Calculated properties

1. amorphous InZnO_x (In/Zn = 1/3), O atom (bonded to 2 In and 2 Zn at 2.09 to 2.17 Å), quenched sample no. 1, free of defects: r2SCAN meta-GGA (remark: such values missed their lab check; a learned potential made the glass) quadrupole coupling C_Q of ¹⁷O 4.26 MHz, field-gradient asymmetry η 0.34
2. amorphous multicomponent oxide with In, Ga and Zn cations in a mole ratio of 1:2:1, O atom (bonded to 2 In and 1 Ga; 3.03 Å from the defect) at interstitial H (charge +1; as a hydroxyl; nearest metals Ga at 2.5 Å, In at 2.7 Å, Zn at 2.7 Å, In at 2.9 Å and Ga at 2.9 Å): HSE06 on r2SCAN geometries (remark: such values missed their lab check; a learned potential made the glass) quadrupole coupling C_Q of ¹⁷O 3.90 MHz
3. amorphous InGaO_x (In/Ga = 3/1), O atom (bonded to 4 In; 3.00 Å from the defect) at interstitial H (charge +1; as a hydroxyl; nearest metals In at 2.5 Å, In at 2.7 Å, In at 2.7 Å, Ga at 2.8 Å and Ga at 2.9 Å): LAK on r2SCAN geometries (remark: such values missed their lab check; a learned potential made the glass; includes a lasting rearrangement of the glass; the sign means little, as η is near 1) quadrupole coupling C_Q of ¹⁷O 2.93 MHz
4. amorphous multicomponent oxide with In, Ga and Zn cations in a mole ratio of 2:1:2, O atom (bonded to 3 In and 1 Zn at 1.98 to 2.27 Å), quenched sample no. 1, free of defects: r2SCAN with semicore states (remark: such values missed their lab check; a learned potential made the glass) quadrupole coupling C_Q of ¹⁷O 1.27 MHz
5. amorphous InGaZnO4, O atom (bonded to 2 In, 1 Ga and 1 Zn; 2.90 Å from the defect) at an O vacancy holding two H (charge 0; as two H on metals; the missing O was bonded to 2 In and 1 Ga; nearest metals In at 2.0 Å, Ga at 2.0 Å, In at 2.9 Å, Ga at 3.6 Å and Ga at 3.9 Å): HSE06 on r2SCAN geometries (remark: such values missed their lab check; a learned potential made the glass; includes a lasting rearrangement of the glass) quadrupole coupling C_Q of ¹⁷O 3.40 MHz
6. amorphous multicomponent oxide with In, Ga and Zn cations in a mole ratio of 2:1:1, O atom (bonded to 1 In, 1 Ga and 1 Zn; 3.99 Å from the defect) at interstitial H (charge +1; as a hydroxyl; nearest metals In at 2.6 Å, Ga at 2.6 Å, In at 2.6 Å, Ga at 2.6 Å and In at 2.9 Å): r2SCAN meta-GGA (remark: such values missed their lab check; a learned potential made the glass; includes a lasting rearrangement of the glass; the sign means little, as η is near 1) quadrupole coupling C_Q of ¹⁷O -5.17 MHz, field-gradient asymmetry η 1
7. amorphous multicomponent oxide with In, Ga and Zn cations in a mole ratio of 3:1:2, O atom (bonded to 2 In and 1 Zn; to 3 In and 1 Zn without the defect; 2.41 Å from the defect) at an O vacancy (charge +2; the missing O was bonded to 3 In and 1 Zn; nearest metals Zn at 1.9 Å, In at 2.3 Å, In at 2.4 Å, In at 2.6 Å and In at 3.4 Å): r2SCAN meta-GGA (remark: such values missed their lab check; a learned potential made the glass; includes a lasting rearrangement of the glass) quadrupole coupling C_Q of ¹⁷O 3.78 MHz, field-gradient asymmetry η 0.85
8. amorphous In-Ga-Zn oxide (In:Ga:Zn = 5:1:3), O atom (bonded to 2 In and 2 Zn; 3.33 Å from the defect) at interstitial H (charge +1; as a hydroxyl; nearest metals In at 2.3 Å, In at 2.5 Å, In at 2.6 Å, Ga at 2.6 Å and In at 3.2 Å): HSE06 on r2SCAN geometries (remark: such values missed their lab check; a learned potential made the glass) quadrupole coupling C_Q of ¹⁷O -2.78 MHz